Q: What does r2SCAN give for an O atom (bonded to 1 In and 3 Zn; 3.70 Å from the defect) at interstitial H (charge +1; as a hydroxyl; nearest metals Ga at 2.3 Å, Zn at 2.4 Å, Zn at 2.6 Å, In at 2.8 Å and In at 2.8 Å) in amorphous-phase InGaZnO₄ (remark: not checked against measurements; a learned potential made the glass; includes a lasting rearrangement of the glass; without the cell's charged background, about 0.2 eV higher per unit of positive charge; with the core hole its sign may differ)?
A: The initial-state O 1s binding-energy shift (relative to its element's mean in the defect-free film) is 0.08 eV and the initial-state O 1s binding-energy shift (relative to the same atom without the defect) is 0.05 eV.

Q: What does r2SCAN give for an O atom (bonded to 3 In and 1 Zn; 2.94 Å from the defect) at an O vacancy holding one H (charge -1; as H on metal; the missing O was bonded to 1 In, 1 Ga and 2 Zn; nearest metals In at 1.8 Å, Zn at 2.0 Å, Zn at 2.3 Å, Ga at 2.7 Å and Ga at 3.5 Å) in In-Ga-Zn oxide (amorphous, 2:1:1 metal atomic ratio) (remark: not checked against measurements; a learned potential made the glass; it may ionize in a larger cell; metals trap two of the electrons, and in HSE06 such forms are almost never as stable as charge +1; without the cell's charged background, about 0.2 eV higher per unit of positive charge; with the core hole its sign may differ)?
A: The initial-state O 1s binding-energy shift (relative to its element's mean in the defect-free film) is -0.17 eV and the initial-state O 1s binding-energy shift (relative to the same atom without the defect) is -0.25 eV.

Task: estimate the r2SCAN result for an O atom (bonded to 4 In; 3.85 Å from the defect) at an O vacancy holding one H (charge +1; as H on metal; the missing O was bonded to 4 In; nearest metals In at 2.0 Å, In at 2.1 Å, In at 2.4 Å, In at 2.4 Å and In at 3.7 Å) in amorphous-phase In₂O₃ (remark: not checked against measurements; a learned potential made the glass; without the cell's charged background, about 0.2 eV higher per unit of positive charge; with the core hole its sign may differ).
Answer: initial-state O 1s binding-energy shift (relative to its element's mean in the defect-free film) 0.40 eV and initial-state O 1s binding-energy shift (relative to the same atom without the defect) 0.03 eV

Task: estimate the r2SCAN result for an O atom (bonded to 3 In and 1 Zn; 3.43 Å from the defect) at interstitial H (charge +1; as a hydroxyl; nearest metals In at 2.5 Å, In at 2.6 Å, In at 2.8 Å, Ga at 3.1 Å and In at 3.1 Å) in In-Ga-Zn oxide (amorphous, 4:1:1 metal atomic ratio) (remark: not checked against measurements; a learned potential made the glass; without the cell's charged background, about 0.2 eV higher per unit of positive charge; with the core hole its sign may differ).
Answer: initial-state O 1s binding-energy shift (relative to its element's mean in the defect-free film) 0.06 eV and initial-state O 1s binding-energy shift (relative to the same atom without the defect) 0.14 eV

Task: estimate the r2SCAN result for an O atom (neighbours Ga at 1.87 Å (which has 4 O), Ga at 1.89 Å (4 O), In at 2.11 Å (5 O); 2.23 Å from the defect) at an O vacancy (charge 0; the missing O was bonded to 3 Ga; nearest metals Ga at 1.5 Å, Ga at 1.6 Å, Ga at 2.3 Å, In at 3.1 Å and Ga at 3.4 Å) in amorphous In-Ga oxide (In:Ga = 1:5) (remark: not checked against measurements; a learned potential made the glass; with the core hole its sign may differ).
Answer: initial-state O 1s binding-energy shift (relative to its element's mean in the defect-free film) 0.66 eV and initial-state O 1s binding-energy shift (relative to the same atom without the defect) 0.64 eV

Q: What does r2SCAN give for an O atom (bonded to 3 Ga; 3.01 Å from the defect) at an O vacancy (charge +2; the missing O was bonded to 3 Ga; nearest metals Ga at 2.4 Å, Ga at 2.4 Å, Ga at 3.0 Å, Ga at 3.2 Å and Ga at 3.5 Å) in amorphous-phase Ga₂O₃ (remark: not checked against measurements; a learned potential made the glass; includes a lasting rearrangement of the glass; without the cell's charged background, about 0.2 eV higher per unit of positive charge; with the core hole its sign may differ)?
A: The initial-state O 1s binding-energy shift (relative to its element's mean in the defect-free film) is 0.14 eV and the initial-state O 1s binding-energy shift (relative to the same atom without the defect) is 0.13 eV.

Q: What does r2SCAN give for an O atom (bonded to 1 In and 2 Zn; 1.73 Å from the defect) at interstitial H (charge -1; as a hydroxyl; nearest metals Zn at 2.6 Å, In at 2.7 Å, In at 2.7 Å, In at 2.8 Å and Zn at 3.0 Å) in amorphous In-Ga-Zn oxide (In:Ga:Zn = 2:1:2) (remark: not checked against measurements; a learned potential made the glass; metals trap two of the electrons, and in HSE06 such forms are almost never as stable as charge +1; includes a lasting rearrangement of the glass; without the cell's charged background, about 0.2 eV higher per unit of positive charge; with the core hole its sign may differ)?
A: The initial-state O 1s binding-energy shift (relative to its element's mean in the defect-free film) is -0.30 eV and the initial-state O 1s binding-energy shift (relative to the same atom without the defect) is 0.47 eV.

Task: estimate the r2SCAN result for an O atom (bonded to 2 In and 1 Ga; 3.80 Å from the defect) at an O vacancy holding one H (charge +1; as H on metal; the missing O was bonded to 2 In, 1 Ga and 1 Zn; nearest metals Ga at 1.8 Å, In at 2.1 Å, Zn at 2.5 Å, In at 2.5 Å and In at 3.6 Å) in In-Ga-Zn oxide (amorphous, 2:3:1 metal atomic ratio) (remark: not checked against measurements; a learned potential made the glass; without the cell's charged background, about 0.2 eV higher per unit of positive charge; with the core hole its sign may differ).
Answer: initial-state O 1s binding-energy shift (relative to its element's mean in the defect-free film) 0.01 eV and initial-state O 1s binding-energy shift (relative to the same atom without the defect) -0.02 eV

Q: What does r2SCAN give for an O atom (bonded to 3 In and 1 Ga; 3.84 Å from the defect) at interstitial H (charge -1; as a hydroxyl; nearest metals Zn at 2.2 Å, In at 2.4 Å, In at 2.6 Å, In at 2.7 Å and Ga at 3.0 Å) in In-Ga-Zn oxide (amorphous, 3:1:2 metal atomic ratio) (remark: not checked against measurements; a learned potential made the glass; metals trap two of the electrons, and in HSE06 such forms are almost never as stable as charge +1; without the cell's charged background, about 0.2 eV higher per unit of positive charge; with the core hole its sign may differ)?
A: The initial-state O 1s binding-energy shift (relative to its element's mean in the defect-free film) is -0.09 eV and the initial-state O 1s binding-energy shift (relative to the same atom without the defect) is -0.46 eV.

Q: What does r2SCAN give for an O atom (bonded to 2 In and 1 Ga; 3.44 Å from the defect) at an O vacancy (charge 0; the missing O was bonded to 2 In and 2 Zn; nearest metals In at 1.7 Å, Zn at 2.1 Å, In at 2.2 Å, Zn at 2.6 Å and Ga at 3.2 Å) in amorphous In-Ga-Zn oxide (In:Ga:Zn = 3:1:1) (remark: not checked against measurements; a learned potential made the glass; with the core hole its sign may differ)?
A: The initial-state O 1s binding-energy shift (relative to its element's mean in the defect-free film) is -0.15 eV and the initial-state O 1s binding-energy shift (relative to the same atom without the defect) is 0.05 eV.

Q: What does r2SCAN give for an O atom (of a hydroxyl; neighbours Ga at 1.86 Å (which has 4 O), In at 2.19 Å (6 O); H at 0.992 Å; 0.99 Å from the defect) at an O vacancy holding two H (charge +2; as one H on metal and a hydroxyl; the missing O was bonded to 1 In and 2 Ga; nearest metals Ga at 1.7 Å, Ga at 2.2 Å, In at 2.4 Å, In at 3.2 Å and Ga at 3.4 Å) in amorphous In-Ga oxide (In:Ga = 3:1) (remark: not checked against measurements; a learned potential made the glass; includes a lasting rearrangement of the glass; without the cell's charged background, about 0.2 eV higher per unit of positive charge; with the core hole its sign may differ)?
A: The initial-state O 1s binding-energy shift (relative to its element's mean in the defect-free film) is 0.93 eV and the initial-state O 1s binding-energy shift (relative to the same atom without the defect) is 0.52 eV.

Task: estimate the r2SCAN result for an O atom (bonded to 1 In, 1 Ga and 1 Zn; 2.97 Å from the defect) at an O vacancy holding one H (charge +1; as H on metal; the missing O was bonded to 1 In, 1 Ga and 2 Zn; nearest metals Zn at 1.9 Å, Zn at 1.9 Å, In at 2.3 Å, Ga at 2.9 Å and Ga at 3.6 Å) in amorphous In-Ga-Zn oxide (In:Ga:Zn = 1:1:2) (remark: not checked against measurements; a learned potential made the glass; without the cell's charged background, about 0.2 eV higher per unit of positive charge; with the core hole its sign may differ).
Answer: initial-state O 1s binding-energy shift (relative to its element's mean in the defect-free film) -0.47 eV and initial-state O 1s binding-energy shift (relative to the same atom without the defect) 0.26 eV

Q: What does r2SCAN give for an O atom (bonded to 1 Ga and 2 Zn; 2.96 Å from the defect) at an O vacancy (charge +2; the missing O was bonded to 1 In and 3 Zn; nearest metals Zn at 2.4 Å, Zn at 2.4 Å, Zn at 2.4 Å, In at 2.6 Å and Zn at 3.1 Å) in In-Ga-Zn oxide (amorphous, 1:1:4 metal atomic ratio) (remark: not checked against measurements; a learned potential made the glass; includes a lasting rearrangement of the glass; without the cell's charged background, about 0.2 eV higher per unit of positive charge; with the core hole its sign may differ)?
A: The initial-state O 1s binding-energy shift (relative to its element's mean in the defect-free film) is 0.19 eV and the initial-state O 1s binding-energy shift (relative to the same atom without the defect) is 0.49 eV.

Task: estimate the r2SCAN result for an O atom (bonded to 2 Ga and 1 Zn; to 1 Ga and 2 Zn without the defect; 2.28 Å from the defect) at an O vacancy (charge +2; the missing O was bonded to 2 Ga and 2 Zn; nearest metals Ga at 2.1 Å, Zn at 2.4 Å, Zn at 2.8 Å, Ga at 3.0 Å and Zn at 3.4 Å) in Ga-Zn-O in the amorphous phase (Ga:Zn at. ratio 1:2) (remark: not checked against measurements; a learned potential made the glass; includes a lasting rearrangement of the glass; without the cell's charged background, about 0.2 eV higher per unit of positive charge; with the core hole its sign may differ).
Answer: initial-state O 1s binding-energy shift (relative to its element's mean in the defect-free film) 0.36 eV and initial-state O 1s binding-energy shift (relative to the same atom without the defect) 0.46 eV

Task: estimate the r2SCAN result for an O atom (bonded to 3 Ga; 2.86 Å from the defect) at interstitial H (charge +1; as a hydroxyl; nearest metals Ga at 2.5 Å, Ga at 2.5 Å, Ga at 2.7 Å, Ga at 3.3 Å and Ga at 3.5 Å) in In-Ga-O in the amorphous phase (In:Ga at. ratio 1:2) (remark: not checked against measurements; a learned potential made the glass; without the cell's charged background, about 0.2 eV higher per unit of positive charge; with the core hole its sign may differ).
Answer: initial-state O 1s binding-energy shift (relative to its element's mean in the defect-free film) -0.26 eV and initial-state O 1s binding-energy shift (relative to the same atom without the defect) 0.05 eV

Task: estimate the r2SCAN result for an O atom (bonded to 2 In and 2 Ga; 2.51 Å from the defect) at an O vacancy holding two H (charge 0; as two H on metals; the missing O was bonded to 1 In and 2 Ga; nearest metals Ga at 2.1 Å, Ga at 2.4 Å, In at 2.5 Å, Ga at 2.9 Å and Ga at 3.3 Å) in amorphous In-Ga-Zn oxide (In:Ga:Zn = 1:4:1) (remark: not checked against measurements; a learned potential made the glass; with the core hole its sign may differ).
Answer: initial-state O 1s binding-energy shift (relative to its element's mean in the defect-free film) -0.08 eV and initial-state O 1s binding-energy shift (relative to the same atom without the defect) 0.17 eV

Task: estimate the r2SCAN result for an O atom (bonded to 1 In and 3 Zn; 2.90 Å from the defect) at an O vacancy (charge 0; the missing O was bonded to 2 In and 2 Zn; nearest metals Zn at 1.7 Å, In at 1.8 Å, In at 2.1 Å, Zn at 2.9 Å and Zn at 3.5 Å) in In-Zn-O in the amorphous phase (In:Zn at. ratio 1:2) (remark: not checked against measurements; a learned potential made the glass; it may ionize in a larger cell; with the core hole its sign may differ).
Answer: initial-state O 1s binding-energy shift (relative to its element's mean in the defect-free film) 0.03 eV and initial-state O 1s binding-energy shift (relative to the same atom without the defect) -0.05 eV

Q: What does r2SCAN give for an O atom (bonded to 4 Zn; 3.36 Å from the defect) at an O vacancy (charge 0; the missing O was bonded to 4 Zn; nearest metals Zn at 1.4 Å, Zn at 1.7 Å, Zn at 2.1 Å, Zn at 2.5 Å and Zn at 3.6 Å) in In-Zn-O in the amorphous phase (In:Zn at. ratio 1:5) (remark: not checked against measurements; a learned potential made the glass; with the core hole its sign may differ)?
A: The initial-state O 1s binding-energy shift (relative to its element's mean in the defect-free film) is -0.20 eV and the initial-state O 1s binding-energy shift (relative to the same atom without the defect) is -0.26 eV.

Task: estimate the r2SCAN result for an O atom (bonded to 2 In and 1 Ga; 2.68 Å from the defect) at interstitial H (charge -1; as a hydroxyl; nearest metals Ga at 2.4 Å, Ga at 2.5 Å, In at 2.7 Å, In at 2.7 Å and Ga at 2.7 Å) in In-Ga-O in the amorphous phase (In:Ga at. ratio 1:1) (remark: not checked against measurements; a learned potential made the glass; metals trap two of the electrons, and in HSE06 such forms are almost never as stable as charge +1; includes a lasting rearrangement of the glass; without the cell's charged background, about 0.2 eV higher per unit of positive charge; with the core hole its sign may differ).
Answer: initial-state O 1s binding-energy shift (relative to its element's mean in the defect-free film) -0.46 eV and initial-state O 1s binding-energy shift (relative to the same atom without the defect) -0.30 eV

Q: What does r2SCAN give for an O atom (bonded to 1 In and 2 Ga; 2.96 Å from the defect) at interstitial H (charge -1; as H on metal; nearest metals In at 1.8 Å, Zn at 2.0 Å, In at 2.8 Å, Ga at 2.9 Å and Zn at 3.2 Å) in amorphous In-Ga-Zn oxide (In:Ga:Zn = 1:3:2) (remark: not checked against measurements; a learned potential made the glass; usually not the lowest form at this charge; without the cell's charged background, about 0.2 eV higher per unit of positive charge; with the core hole its sign may differ)?
A: The initial-state O 1s binding-energy shift (relative to its element's mean in the defect-free film) is 0.50 eV and the initial-state O 1s binding-energy shift (relative to the same atom without the defect) is -0.11 eV.

Q: What does PBEsol on HSE06 geometries give for the model's only O atom bonded to two Hf, one In and one Zn in the amorphous HfO2 in a stack of a-HfO₂ on a-InGaZn₄O₇ (remark: atoms' shifts narrowly missed their lab check; one small model of the interface; includes this model's interface dipole)?
A: The initial-state O 1s binding-energy shift (relative to the mean line inside the amorphous InGaZn4O7) is -0.40 eV.

Task: estimate the r2SCAN result for an O atom (bonded to 4 Zn; 3.13 Å from the defect) at interstitial H (charge -1; as a hydroxyl; nearest metals Zn at 2.2 Å, Zn at 2.4 Å, Zn at 2.4 Å, In at 2.6 Å and Zn at 2.7 Å) in In-Zn-O in the amorphous phase (In:Zn at. ratio 1:3) (remark: not checked against measurements; a learned potential made the glass; it may ionize in a larger cell; metals trap two of the electrons, and in HSE06 such forms are almost never as stable as charge +1; includes a lasting rearrangement of the glass; without the cell's charged background, about 0.2 eV higher per unit of positive charge; with the core hole its sign may differ).
Answer: initial-state O 1s binding-energy shift (relative to its element's mean in the defect-free film) -0.05 eV and initial-state O 1s binding-energy shift (relative to the same atom without the defect) 0.19 eV

Task: estimate the r2SCAN result for an O atom (bonded to 2 In, 1 Ga and 1 Zn; 2.77 Å from the defect) at an O vacancy holding two H (charge +2; as one H on metal and a hydroxyl; the missing O was bonded to 3 In; nearest metals In at 2.0 Å, In at 2.2 Å, In at 2.2 Å, Ga at 3.0 Å and Zn at 3.1 Å) in In-Ga-Zn oxide (amorphous, 4:2:3 metal atomic ratio) (remark: not checked against measurements; a learned potential made the glass; without the cell's charged background, about 0.2 eV higher per unit of positive charge; with the core hole its sign may differ).
Answer: initial-state O 1s binding-energy shift (relative to its element's mean in the defect-free film) 0.18 eV and initial-state O 1s binding-energy shift (relative to the same atom without the defect) 0.30 eV